PBE run on LuYIr6B4 (P6/mmm) finished: volume = 13 Å³/atom
PBE+D3(BJ) run on monoclinic Hf₃NbS₈ (P2/m, #10), neutral antisite Nb on the Hf sublattice (Nb_Hf) (site 1 of 3), 24-atom cell finished: mean outward shift of the defect site's first shell of neighbours = -0.035 Å, largest shift of a host atom = 0.040 Å
PBEsol run on rhombohedral BaCu₂Bi₂O₈ (R3̄, #148) finished: energy of formation = -0.9 eV/atom
r2SCAN run on Mg2ZnSi3N6 (Cm), (010) surface, 4.6 Å film finished: ionization energy = 5.2 eV
PBE run on orthorhombic Sr₂Ca₂SiGe (Pmn2₁, #31), (100) facet, 7.4 Å film finished: ionization energy = 3.0 eV
PBEsol run on rhombohedral KLiTa₂O₆ (R3, #146) finished: calculated band gap = 3.0 eV
PBEsol run on monoclinic Pt₃IrSi₄ (Cm, #8) finished: volume = 15 Å³/atom
LDA run on trigonal Nb₃VSe₄Te₄ (P3m1, #156) finished: density of states within about 0.4 eV of the Fermi level = 0.728 states/eV per atom, spin polarisation near the Fermi level = -3.34 %, largest spin moment on one atom = 0.871 μB
r2SCAN run on rhombohedral KSbO₃ (R3̄, #148), (101̄1) facet, 13.6 Å film finished: mean distance to the nearest neighbour = 2.092 Å, distance between the film's outermost nuclei = 14.38 Å, shortest distance between two atoms = 1.859 Å
LDA run on Fe2CoCu (Pmmm), (110) surface, 4.0 Å film (remark: doubtful) finished: net moment = 1.7 μB/atom
PBE run on tetragonal ordered Ta₀.₇₅Nb₀.₂₅C (I4/mmm, #139), neutral vacancy on the C sublattice (V_C) (next to 1 Nb and 5 Ta), 32-atom cell finished: density of states within about 0.4 eV of the Fermi level = 0.325 states/eV per atom
PBEsol run on monoclinic Ni₃Al₄ (C2/m, #12), (001) facet, 9.1 Å film finished: density of states within about 0.2 eV of the Fermi level = 0.556 states/eV per atom
HSEsol run on tetragonal ordered Hf₀.₅Ti₀.₅O₂ (I4̄m2, #119), (100) facet, 7.7 Å film finished: calculated band gap = 4.7 eV; vs lab value: Hf0.5Ti0.5O2 (orthorhombic, Pbcn): optical gap 3.42 eV (film, as deposited, indirect allowed transition, XPS Hf:Ti 0.48:0.52, optical absorption)
PBEsol run on NbV, thin film exposing the (100) face, about 8 Å thick (remark: doubtful) finished: density of states within about 0.2 eV of the Fermi level = 1.248 states/eV per atom
PBE run on SrHfO3 (Pnma) (remark: doubtful: it includes the strain energy of another functional's geometry) finished: energy of formation = -3.4 eV/atom; vs lab value: formation enthalpy -426.26 kcal/mol (298 K)
PBEsol run on Co2FeAl (Fm-3m), (110) surface, 4.0 Å film finished: surface energy = 2.6 J/m2
PBE run on rock-salt TiN, (001) facet, 12.7 Å film finished: mean distance to the nearest neighbour = 2.077 Å, distance between the film's outermost nuclei = 10.74 Å, shortest distance between two atoms = 1.986 Å
r2SCAN run on rhombohedral Cd₃Zn₂S₃Se₂ (R3m, #160) finished: volume = 24 Å³/atom
PBEsol run on trigonal Cd₃SSeTe (P3m1, #156), Zn-on-Cd substitution (Zn_Cd) (site 6 of 6), 1 in 18 finished: substitution energy = 0.1 eV
r2SCAN run on monoclinic Cd₅ZnS₅Se (P2, #3), Sb-on-S substitution (Sb_S) (site 2 of 3), 1 in 10 (remark: doubtful: it includes the strain energy of another functional's geometry) finished: substitution energy = 2.6 eV
GW (G₀W₀@PBE) run on monoclinic AlGa₂B₃N₆ (Cm, #8) finished: calculated band gap = 4.3 eV
LDA (VWN) run on KRbHg7 (P3m1) finished: calculated band gap = 0.0 eV
LDA run on BiSbSe2Te (R3m), As substituting for Te, 25% As finished: calculated gap between filled and empty levels = 0.000 eV
HSE06+D3(BJ) run on Ga2AlAs2Sb (Cm) finished: calculated widest gap near the Fermi level = 0.955 eV, calculated gap between filled and empty levels = 0.955 eV
PBE run on orthorhombic Al₃InPAs₃ (Amm2, #38), neutral vacancy on the As sublattice (V_As) (next to 3 Al and 1 In), 32-atom cell (remark: doubtful: the moment doesn't fit the electron count, so bands are partly filled on this k-mesh) finished: calculated widest gap near the Fermi level = 0.589 eV, calculated gap between filled and empty levels = 0.000 eV
PBE run on monoclinic Si₆CSn₃Ge₂ (Cm, #8) finished: energy of formation = 0.3 eV/atom
PBEsol run on trigonal AgGaO₂ (P3m1, #156), (112̄0) facet, 9.4 Å film finished: calculated smallest direct gap = 0.369 eV; vs lab value: bulk AgGaO2 (β, Pna21): band gap 2.1 eV
PBE run on SiO₂, thin film exposing the (0001) face, about 7 Å thick, with Se for the outermost O finished: ionization energy = 6.4 eV
PBE run on trigonal In₃P₂Sb (P3m1, #156), neutral antisite P on the Sb sublattice (P_Sb), 24-atom cell, from the pure elements (remark: doubtful: it includes the strain energy of another functional's geometry) finished: defect formation energy = -0.7 eV
PBEsol run on HfSn3O8 (C2/m), N substituting for O (site 3 of 3), 12.5% N finished: net spin moment of the cell = 1 μB, largest spin moment on one atom = 0.590 μB
rev-vdW-DF2 run on monoclinic CrPS₄ (C2/m, #12), two-dimensional structure, 2 layers finished: net moment = 0.5 μB/atom
PBE+rVV10L run on cubic GaSb, (110) facet, 13.2 Å film finished: electron affinity = 4.1 eV; vs lab value: electron affinity 4.06 eV (single crystal, (110) face, photoelectric threshold minus gap)